Simulation summary

formula, space group, case, functional, remark, surface formation energy [J m⁻²]
Tc8Co, I4/mmm, (301) surface, r2SCAN meta-GGA, perhaps lowered by a distortion, 2.04
Ti2SnO6, Pnnm, (100) surface, r2SCAN meta-GGA, -, 1.04
Tm-Hg compound Tm2Hg, Pnma, (013) surface, r2SCAN+rVV10, -, 1.46
Ba-Pd-Bi compound BaPd2Bi, Pnma, (101) surface, r2SCAN meta-GGA, -, 0.54
Zr6CI12, R-3, (0001) surface, r2SCAN meta-GGA, -, 0.07
hafnium copper germanide (Hf2CuGe2), P4/mbm, (211) surface, r2SCAN meta-GGA, -, 1.39
RbAlF4, P-62m, (20-21) surface, r2SCAN+rVV10, -, 0.58
terbium silver telluride (TbAg3Te3), R-3, (2-1-13) surface, r2SCAN+rVV10, -, 0.41
La-Ir-Cu compound LaIrCu, Pnma, (101) surface, r2SCAN meta-GGA, -, 1.10
cinnabar-type HgSe, P3221, (10-10) surface, r2SCAN meta-GGA, -, 0.15
Ag2HgSiSe2S2(100) slab, C2, -, r2SCAN meta-GGA, -, 0.26
zinc molybdenum oxide (ZnMo2O7), P2_1, (10-1) surface, r2SCAN meta-GGA, perhaps lowered by a distortion, 0.23